Computed values

compound, symmetry, system, functional, remark, result, observed
monoclinic ordered Cs₂Si₀.₅Ge₀.₅S₃, Cm, at 2 GPa, r2SCAN meta-GGA, -, "calculated direct gap Eg,dir 3.046 eV", -
AlNbO4, P21/c, on the lattice of ScNbO4, MVS, -, "calculated direct gap Eg,dir 2.188 eV", -
trigonal PdO₂, P3̄m1, -, DFT-LDA, -, "calculated direct gap Eg,dir 1.339 eV", -
monoclinic InTl₂CsBr₄, P2/m, on the lattice of RbTl2InBr4, DD-r2SCANH, -, "calculated direct gap Eg,dir 3.514 eV", -
hexagonal BiNaK₂, P6₃/mmc, -2% biaxial strain in the (0001) plane, HSE06 hybrid DFT, -, "calculated direct gap Eg,dir 0.396 eV; strain energy Es 3.688 meV per atom; mean in-plane normal stress in the tension-positive convention -0.769 GPa", -
SrNiTeO6, P312, -, HSE06 hybrid DFT, -, "calculated direct gap Eg,dir 3.334 eV", -
trigonal LiRbTeBr₆, P312, on the lattice of RbLiTeCl6, GGA-PBEsol, -, "calculated direct gap Eg,dir 2.435 eV", -
hexagonal ZnRbAs, P6̄m2, on the lattice of KZnAs, HSE06 hybrid DFT, -, "calculated direct gap Eg,dir 1.275 eV", -
HBr phase III, Cmc21, at 1.5 GPa, optB86b-vdW, -, "calculated direct gap Eg,dir 4.471 eV", -
InGaSeTe, P3m1, -, HSE06+D3, -, "calculated direct gap Eg,dir 0.910 eV", -
tetragonal ZnMgGeSe₄, I4̄, -, HSE06 hybrid DFT, -, "calculated direct gap Eg,dir 2.886 eV", -
orthorhombic Lu₄PbBaO₈, Amm2, +1.5% biaxial strain in the (001) plane, DD-PBE0+SOC, -, "calculated direct gap Eg,dir 4.455 eV", -
monoclinic Sc₃AsS₂Se₄, Cm, +0.75% uniaxial strain along [010], MS-PBEl, -, "calculated direct gap Eg,dir 1.232 eV", -
zinc-blende GaN, F-43m, "-3% biaxial strain in the (110) plane, other dimensions held", HSE06 hybrid DFT, -, "calculated direct gap Eg,dir 3.345 eV", "unstrained GaN (cubic, F-43m): band gap = 3.3 eV"
Ga2Al3P5, R3m, at 4 GPa, DSH, -, "calculated direct gap Eg,dir 3.292 eV", -
monoclinic In₃PAsSb, Cm, -, B3LYP, -, "calculated direct gap Eg,dir 0.572 eV", -
tetragonal ordered Cs₀.₅Na₀.₅MgP, P4mm, -, r2SCAN meta-GGA, -, "calculated direct gap Eg,dir 1.620 eV", -
GaNH2, P3m1, -, HSE06+D3(BJ), -, "calculated direct gap Eg,dir 4.930 eV", -
orthorhombic Cu₂GeS₂Se, Imm2, "+1% biaxial strain in the (001) plane, other dimensions held", HSE06 hybrid DFT, doubtful, "calculated direct gap Eg,dir 0.687 eV", -
hexagonal AgRbTe, P6̄m2, on the lattice of CsAgTe, MN15-L, -, "calculated direct gap Eg,dir 0.394 eV", -
trigonal AlYAs₂, P3m1, -, GW (G0W0@PBE), -, "calculated direct gap Eg,dir 2.010 eV", -
monoclinic ordered Ge₀.₅Sn₀.₅SSe, Pm, -, rVV10, doubtful: the gap is so narrow that the bands may be crossed or inverted, "calculated direct gap Eg,dir 0.244 eV", -
tetragonal SnSrK₂S₄, I4̄2m, -, QSGW, -, "calculated direct gap Eg,dir 4.657 eV", -
tetragonal Na₂RbBN₂, I4/mmm, -, HSE06 hybrid DFT, -, "calculated direct gap Eg,dir 3.661 eV", -
CaMg2Sb2, P-3m1, "+1.5% uniaxial strain along [11-20], other dimensions held", r2SCAN meta-GGA, -, "calculated direct gap Eg,dir 1.882 eV", -
rhombohedral ZnNaTeH, R3̄m, -, DSH, -, "calculated direct gap Eg,dir 3.973 eV", -
Ti2SnS6, P-3m1, -, LAK, -, "calculated direct gap Eg,dir 0.974 eV", -
rhombohedral Cd₇S₄Te₃, R3m, -, r2SCAN+rVV10, -, "calculated direct gap Eg,dir 0.193 eV", -
monoclinic ordered Sr₂Zn₀.₅Cd₀.₅Bi₂, Cm, "+3.6% biaxial strain in the (001) plane, other dimensions held", PBE0, doubtful, "calculated direct gap Eg,dir 0.779 eV", -
rhombohedral ZnGaInO₄, R3m, -1% biaxial strain in the (10-10) plane, optB88-vdW, -, "calculated direct gap Eg,dir 1.346 eV", unstrained ZnGaInO4 (R-3m): band gap = 3.5 eV (single crystal)
orthorhombic AuKRbAs, Ama2, at 6 GPa, DD-RSH-CAM, -, "calculated direct gap Eg,dir 1.859 eV", -
orthorhombic Li₄Br₂IClF₄, Amm2, -, HSE06 hybrid DFT, -, "calculated direct gap Eg,dir 2.107 eV", -